Computed values

formula; space group; case; method; result
MnAl5; P2_1/m, monoclinic; Pb(Al) defect (site 4 of 4), site fraction 1/30; v2-sregTM; N(E) within ~0.4 eV of E_F 0.485 states/eV per atom
ZrRh2Cu; P4/mmm, tetragonal; -; HSE06 hybrid DFT; N(E) within ~0.4 eV of E_F 0.473 states/eV per atom
Sr2PtZn3Ga4; P-4m2; neutral Zn vacancy (4-fold site), 30-atom cell; BEEF-vdW; N(E) within ~0.4 eV of E_F 0.461 states/eV per atom
Mn2Fe3Ni3; P4mm; -; r2SCAN meta-GGA; "N(E) within ~0.4 eV of E_F 0.629 states/eV per atom; spin polarization near the Fermi level -48.65 %; highest spin magnetic moment among all atomic sites 3.648 μ_B"
Ni7Zn; Fm-3m, cubic; v(Ni)^{0} defect (next to 10 Ni and 2 Zn), 32 atoms/cell; r2SCAN meta-GGA; "N(E) within ~0.4 eV of E_F 0.990 states/eV per atom; spin polarization near the Fermi level -65.55 %; total spin magnetic moment of the cell 16.75 μ_B; highest spin magnetic moment among all atomic sites 0.825 μ_B"
Ti3RhIr8; P2/m, monoclinic; -; r2SCAN+rVV10; N(E) within ~0.4 eV of E_F 0.707 states/eV per atom
CaRhN; P4_2/mmc, tetragonal; Al(Rh) defect, site fraction 1/8; r2SCAN meta-GGA; N(E) within ~0.4 eV of E_F 0.412 states/eV per atom
FeRh4AuGa2; P4/mmm; neutral Fe-on-Au antisite, 32-atom cell; r2SCAN meta-GGA; "N(E) within ~0.4 eV of E_F 0.524 states/eV per atom; spin polarization near the Fermi level -15.54 %; total spin magnetic moment of the cell 23.05 μ_B; highest spin magnetic moment among all atomic sites 3.402 μ_B"